GGA-PBEsol predicts that Ag2HgGeS4 [I-4] has a softest optical mode frequency at q = 0 (negative if unstable) of 22.40 cm^-1.
GGA-PBEsol predicts that beta-Al₂TiO₅ (+0.75% biaxial strain in the (100) plane) has a softest optical mode frequency at q = 0 (negative if unstable) of 157.0 cm^-1, an average ε∞ of 4.163 and a long-wavelength refractive index n∞ averaged over polarisation directions of 2.040. Experimentally, unstrained Al2TiO5 (orthorhombic, Cmcm) has a refractive index of 1.98 (at 589 nm, least principal value).
r²SCAN gives Zn₂HgAsI₃ [Pm] (+1.6% biaxial strain in the (010) plane) a softest optical mode frequency at q = 0 (negative if unstable) of 23.73 cm^-1.
GGA-PBEsol gives rocksalt NaF (+3% biaxial strain in the (111) plane) (remark: doubtful) a softest optical mode frequency at q = 0 (negative if unstable) of 222.8 cm^-1.
SevenNet-0+D3(BJ) (machine-learned potential) predicts that monoclinic Y₂O₃ has a softest optical mode frequency at q = 0 (negative if unstable) of 87.69 cm^-1.
SevenNet-0 (machine-learned potential) gives Mg₂ZrPd [P4/mmm] (remark: doubtful: it relaxed to a cell whose proportions differ from the given one's by over 8%) a softest optical mode frequency at q = 0 (negative if unstable) of 100.1 cm^-1.
r²SCAN gives Sc₄Se₃STe₂ [C2] (-2% biaxial strain in the (010) plane) a softest optical mode frequency at q = 0 (negative if unstable) of 26.82 cm^-1, an average ε∞ of 9.619 and a long-wavelength refractive index n∞ averaged over polarisation directions of 3.102.
SevenNet-l3i5 (machine-learned potential) predicts that SnGe4Se4Te [R3m] (+1.5% biaxial strain in the (0001) plane, other dimensions held) has a softest optical mode frequency at q = 0 (negative if unstable) of 23.70 cm^-1.